| Crystal | Space group | Case | Method | Remark | Result |
|---|---|---|---|---|---|
| a-In-Zn-O (cation ratio In:Zn = 1:3) | - | O atom (bonded to 4 Zn at 1.91 to 2.18 Å), defect-free, quenched sample 3 | LAK on r²SCAN geometries | such values missed their lab check; a learned potential made the glass | quadrupole coupling C_Q of ¹⁷O 2.52 MHz |
| ionizing collision of an electron with a free GeHBr3 molecule producing GeHBr2 + Br⁺ + 2e | - | - | ωB97M-V//ωB97X-D3(BJ) | not checked against measurements | thermochemical threshold energy at 0 K 14.90 eV |
| amorphous-phase In2O3 | - | O atom (bonded to 3 In; 3.75 Å from the defect) at an O vacancy (charge 0; the missing O was bonded to 4 In; nearest metals In at 1.8 Å, In at 2.2 Å, In at 2.9 Å, In at 3.0 Å and In at 3.1 Å) | r2SCAN | not checked against measurements; a learned potential made the glass; it may ionize in a larger cell; includes a lasting rearrangement of the glass; with the core hole its sign may differ | initial-state O 1s binding-energy shift (relative to its element's mean in the defect-free film) 0.08 eV; initial-state O 1s binding-energy shift (relative to the same atom without the defect) -0.15 eV |
| polar orthorhombic Hf0.25Zr0.75O2 (space group 29) with a cation-site Ge fraction of 6.25% | - | stress-free, one quasi-random Zr23Hf7Ge2O64 cell, uniform polarization reversal with the polar and spacer layers swapping roles | r²SCAN+rVV10 | the band's highest image may be no saddle; another path to the same state is lower | volume per cation site (at the transition state) 35.81 Å³; calculated band gap (at the transition state) 4.63 eV |
| Al(C2H5)3 adsorbed on a NiAl(110) surface terminated by aluminum and nickel and already carrying 1.8 cyclopentadienyl ligands per square nanometer | - | 1.64 nm² cell | rev-vdW-DF2 | - | shortest bond from adsorbate Al to surface Ni 2.54 Å; shortest bond from adsorbate Al to surface Al 2.71 Å; shortest bond from adsorbate C to surface Al 2.24 Å; longest Al-C bond length within the adsorbate 2.27 Å; longest C-C bond length within the adsorbate 1.54 Å |
| wurtzite indium mononitride | - | Zn atom occupying an In lattice site | r²SCAN with HSE06 band edges | this method missed its lab check | highest stable charge 0.00 e; lowest stable charge -1 e |
| amorphous-phase InGaZnO4 | - | O atom (bonded to 1 In, 2 Ga and 1 Zn; 2.58 Å from the defect) at an O vacancy holding one H (charge +1; as H on metal; the missing O was bonded to 2 In and 1 Ga; nearest metals Ga at 1.8 Å, In at 2.2 Å, In at 3.0 Å, Ga at 3.7 Å and Ga at 3.7 Å) | LAK on r²SCAN geometries | such values missed their lab check; a learned potential made the glass; the sign means little, as η is near 1 | quadrupole coupling C_Q of ¹⁷O -3.63 MHz |
| interstitial H near the interface of HfO2 on In-terminated InP(001) | - | 1.5 Å into the InP from interface 2, the lower cation-terminated (001) face of InP against HfO2, bonded to 1 P at charge +1, bonded to 1 P at charge -1, Fermi level at the VBM of InP, against H2 molecules | r2SCAN | one site in one model; a charge may be bound only by the small cell; not checked against measurements | formation energy (charge 0) 0.74 eV |
| 3C-carborundum | - | migration of the Ga interstitial, path: the lowest for long-range travel, charge +3 | r2SCAN | a rival form or path lies close; not checked against measurements | migration barrier at a hydrostatic volume change of -1.5% 2.779 eV; migration barrier at a hydrostatic volume change of +1.5% 2.699 eV; migration barrier at -2% biaxial strain in the (001) plane in the most favourable orientation 2.804 eV; migration barrier at +2% biaxial strain in the (001) plane in the most favourable orientation 2.661 eV; migration barrier at -1% strain under uniaxial stress along [110] in the most favourable orientation 2.718 eV; migration barrier at +1% strain under uniaxial stress along [110] in the most favourable orientation 2.686 eV |
| initially bare anatase TiO2(101), after replacing 0.9 O per nm² by S | - | reaction O(surface) + 1/2 S2(g) → S(surface) + 1/2 O2(g), 1.16 nm² cell | RPBE//r²SCAN+rVV10 | not checked against measurements | mean reaction energy (from zero up to this coverage) 1.97 eV |
| isolated neutral Te–Xe diatomic system | - | lowest electronic state found, spin-unrestricted | scalar-relativistic r²SCAN | - | net number of unpaired spins (0.35 Å apart) 0.00; net number of unpaired spins (0.45 Å apart) 0.00; net number of unpaired spins (0.5 Å apart) 0.00; net number of unpaired spins (0.7 Å apart) 2; net number of unpaired spins (0.8 Å apart) 4; net number of unpaired spins (1 Å apart) 0.00 |
| rock-salt MgO supercell with 3 of its 16 Mg atoms replaced by Be | - | one quasi-random cell, stress-free, space group P1, pseudocubic axes a ≤ b ≤ c | PBEsol on r²SCAN+rVV10 geometries | not checked against measurements | mean Born effective charge of O along a -1.95 e; mean Born effective charge of O along b -1.97 e; mean Born effective charge of O along c -1.95 e |
| loss of one H atom from adsorbed CHCHCCH to the Ru(10-15) surface, leaving CHCCHC* and H* | - | - | optB88-vdW//rev-vdW-DF2 | the same calculation in rev-vdW-DF2 missed its lab check | activation barrier from the adsorbed reactant 0.37 eV |
| amorphous Si3N4 with 4.3 NH2 and 4.3 NH per nm², carrying the product of N-H* + Ru(C6H6)(chd) → N-Ru(C6H6)(chd·H)* | - | reaction Ru(C6H6)(chd·H)* + H2 → Ru(chd·H)(H2)* + C6H6 (with the co-reactant's H-H bond parted), 1.16 nm² cell, gas at 10 Pa | transition-state theory on HSE06-D3(BJ)//r²SCAN+rVV10 | not checked against measurements; a lower path may exist; its edge-sharing tetrahedra may be unusually reactive; one patch of a glass that a learned potential made; the precursor's own reaction is doubtful; the slab has a lower form | log10 of the net rate per site in s⁻¹, ignoring competing reactions (150 °C) -1.8; log10 of the net rate per site in s⁻¹, ignoring competing reactions (250 °C) -0.8; log10 of the net rate per site in s⁻¹, ignoring competing reactions (350 °C) -0.2; log10 of the net rate per site in s⁻¹, ignoring competing reactions (450 °C) 0.3 |
| hafnium zirconate | P-1, no. 2 | N atom occupying an O lattice site, an ordered alloy, on the 2i site with 1 Hf + 2 Zr + 1 O neighbours at a mean 2.20 Å | r²SCAN with HSE06 band edges | the host's gap may be too narrow; this method missed its lab check | transition level above valence band (+2/0) 1.70 eV; transition level below conduction band (+2/0) 3.68 eV; transition level above valence band (0/-1) 2.05 eV; transition level below conduction band (0/-1) 3.33 eV |
| gas-phase dipolar dissociation e⁻ + SeO → Se⁺ + O⁻ + e⁻ | - | - | B2GP-PLYP-D3(BJ)//ωB97X-D3(BJ) | not checked against measurements | thermochemical threshold energy at 0 K 12.60 eV |
| amorphous SiO2 with 4.1 OH per nm² | - | C atom (in a molecule with no bond to the surface; bonded to 3 H and O) of intact adsorbed MeOH, coverage 0.69 per nm² | r²SCAN ΔSCF on r²SCAN+rVV10 geometries | its lab check passed, but had no case like this; one small patch, and a learned potential made the glass; the surface is metastable, as it has a lower form | core-level C 1s binding energy (from the vacuum level of the adsorbate-free surface, calibrated to one measured line) 292.20 eV |
| β-gallium sesquioxide | C2/m, no. 12 | P atom occupying an O lattice site, threefold (two tetrahedral Ga neighbors) O site, charge +1, P relaxed off the site, no free-carrier scattering, 1e20 defects/cm³, averaged over directions | HSE06 (partly with r²SCAN force constants) + T-matrix and Boltzmann transport | the same calculation in r2SCAN missed its lab check on dopants that give free carriers; the defect's scattering is probably a little low; probably a little high, from the phonon mesh | reduction of the lattice thermal conductivity at 300 K 19 %; added thermal resistivity at 300 K 14 m K/kW |
| gas-phase dissociation MoCp2H → MoCpH + Cp | - | - | r²SCAN-D4//ωB97X-D3(BJ) | not checked against measurements; a ground state's spin is unsure | bond dissociation energy at 0 K 4.82 eV |
| Si(100)-(2×1), with one OH and one H on each dimer, and every OH on the same side of the row | - | Br atom (bonded to Hf; one of 4 alike) of intact adsorbed HfBr4, coverage 0.85 per nm² | r²SCAN ΔSCF on r²SCAN+rVV10 geometries | not checked against measurements | core-level Br 3d5/2 binding-energy shift (relative to Br bonded to Hf in gaseous HfBr4) -2.13 eV; initial-state part of the Br 3d5/2 shift (relative to Br bonded to Hf in gaseous HfBr4) -1.01 eV; final-state (screening) part of the Br 3d5/2 shift (relative to Br bonded to Hf in gaseous HfBr4) -1.12 eV |
| antiparallel bilayer of H-MoTe2 in AbA AcA stacking | - | sites lettered from the bottom, anions in capitals | HSE06-D3(BJ) on r²SCAN+rVV10 geometries | not checked against measurements; sensitive to the layer spacing, which this method didn't relax | energy relative to AbA BaB stacking 191.82 meV per unit cell |
| iridium | Fm-3m, no. 225 | substitutional-interstitial Al-N pair (Al on the Ir site), 108-site supercell, 1.79 Å apart, sharing no host neighbours, N beside 3 Ir | r2SCAN | not checked against measurements; the interaction reaches far, so further shells and periodic images may matter | binding energy (positive if they attract) 0.527 eV |
| the gas-phase dissociative ionization e⁻ + BMe2(OEt) → BMe2 + OEt⁺ (rearranged) + 2 e⁻ | - | - | ωB97M-V//ωB97X-D3(BJ) | not checked against measurements | thermochemical threshold energy at 0 K 12.11 eV |
| Pt(111) with 0.9×10¹⁴ F/cm² on its terrace | - | etch step *PtF + *F → PtF2(g) (the Pt is an adatom, and takes F from the terrace), 1.07 nm² cell | RPBE//r²SCAN+rVV10 | not checked against measurements; its electronic state is in doubt; the open-shell product is less sure | overall barrier (largest rise from any state to a later one, desorption included) 1.71 eV |
| gas-phase dissociative electron attachment e⁻ + SeEtF → SeEt + F⁻ | - | - | ωB97M-V//ωB97X-D3(BJ) | not checked against measurements | thermochemical threshold energy at 0 K 0.15 eV |
| wurtzite aluminium nitride | P63mc, no. 186 | antisite Al on the N sublattice, charge -1, spin 1/2, about Cs symmetry, nucleus: N with 4 Al at 1.86 to 1.91 Å, 3.15 Å from the atom with the most spin, mean of 2 alike | r²SCAN on HSE06 geometries | in a test radical the isotropic part was over 25% off the all-electron value | isotropic ¹⁴N hyperfine coupling a 24.2 MHz; axial ¹⁴N hyperfine coupling b (A∥ = a + 2b) 3.55 MHz |
| vitreous Si4O5N2 | - | one Xe atom, at one cell's lowest site, centred 3.16 Å from the nearest atom of the undisturbed glass, closest contact Xe to O 3.22 Å | rev-vdW-DF2 on r²SCAN+rVV10 geometries | not checked against measurements; a learned potential made the glass | solution energy (from the free gas, negative if bound) -0.14 eV |
| non-crystalline SiBCN with 8 atom % H (represented by Si28B24N54C8H10) | - | one CO molecule, at one cell's bottleneck, in a ring of 3 Si, 4 B, 1 C and 6 N atoms, centred 1.56 Å from the nearest atom of the undisturbed glass, closest contact O to H 1.86 Å | PBE0-D3(BJ) on r²SCAN+rVV10 geometries | not checked against measurements; the glass is a bond-switching model; for the intact gas, which may also react with the glass | barrier to permeation (highest point of the easiest path through the glass, relative to the free gas) 1.64 eV; barrier to diffusion (highest point of the easiest path through the glass, relative to the lowest site) 2.06 eV |
| amorphous In-Ga-Zn-O (In:Ga:Zn = 5:1:3) | - | O atom (bonded to 3 In and 1 Zn; 3.02 Å from the defect) at an O vacancy holding two H (charge +2; as one H on metal and a hydroxyl; the missing O was bonded to 2 In and 1 Zn; nearest metals In at 2.0 Å, In at 2.1 Å, Zn at 2.3 Å, In at 3.2 Å and Zn at 3.3 Å) | r2SCAN | such values missed their lab check; a learned potential made the glass | quadrupole coupling C_Q of ¹⁷O -1.36 MHz; field-gradient asymmetry η 0.77 |
| isolated neutral As–Rh diatomic system | - | lowest electronic state found, relative to the separate atoms | scalar-relativistic CCSD(T) | not checked against measurements | interaction energy (1.6 Å apart) 5.181 eV; interaction energy (1.8 Å apart) -0.827 eV; interaction energy (2 Å apart) -2.630 eV |
| scission of surface-bound MoO(OH)Br2 into surface-bound MoOBr2 and OH on Mo(110) | - | - | optB88-vdW//rev-vdW-DF2 | the same calculation in rev-vdW-DF2 missed its lab check; further bonds break past the saddle | activation barrier from the adsorbed reactant 0.91 eV |
| gaseous WF(NH2) | - | name: amidofluorotungsten | ωB97M-V//ωB97X-D3(BJ) | - | W 6s share of the extra electron's orbital in the relaxed anion 67 %; W 5d share of the extra electron's orbital in the relaxed anion 26 %; share of the extra electron's orbital in the relaxed anion that lies outside the free atoms' occupied shells 6 %; root-mean-square radius of the extra electron's orbital in the relaxed anion 2.2 Å |